At the DFT (PBEsol) level, hexagonal Ca<sub>9</sub>TeSe<sub>2</sub>C<sub>9</sub> [P-62m, #189] (remark: doubtful) shows a mean electron effective mass of 1.19 electron masses.

According to DFT-LDA, a two-dimensional crystal of trigonal ordered InTe<sub>0.5</sub>Se<sub>0.5</sub> [P-3m1, #164] (1-layer) has a mean electron effective mass of 0.16 electron masses.

According to r2SCAN meta-GGA, monoclinic Pb<sub>6</sub>Sn<sub>2</sub>Te<sub>3</sub>S<sub>5</sub> [Cm, #8] has a mean electron effective mass of 0.32 electron masses.

At the r2SCAN meta-GGA level, a sheet of GaSF [Pnnm] (1 layer) shows a mean electron effective mass of 0.36 electron masses.

At the DFT (PBEsol) level, tetragonal MgHgSi<sub>2</sub>P<sub>4</sub> [I-4, #82] shows a mean electron effective mass of 0.27 electron masses.

At the BEEF-vdW level, Tl5Br4I [I4/mmm] shows a mean electron effective mass of 0.36 electron masses.

According to HLE16, tetragonal Rb<sub>2</sub>Tl<sub>4</sub>TaNbSe<sub>8</sub> [P-42m, #111] (remark: doubtful) has a mean electron effective mass of 2.63 electron masses.

According to GAM, monoclinic NaBi<sub>2</sub>NbO<sub>6</sub> [P2<sub>1</sub>/c, #14] has a mean electron effective mass of 1.02 electron masses.

According to WC, double perovskite Ca<sub>2</sub>CrSbO<sub>6</sub> (remark: doubtful) has a mean electron effective mass of 1.98 electron masses.

According to r²SCAN+D4, a two-dimensional crystal of monoclinic CaSb<sub>2</sub>F<sub>12</sub> [C2, #5] (1-layer) has a mean electron effective mass of 0.97 electron masses.

According to DFT (PBEsol), orthorhombic Cs<sub>2</sub>Te<sub>3</sub> [Cmc2<sub>1</sub>, #36] has a mean electron effective mass of 0.58 electron masses.

According to DFT-LDA, MgTi3O6 [R-3] (remark: doubtful: the gap is so narrow that the bands may be inverted) has a mean electron effective mass of 1.66 electron masses.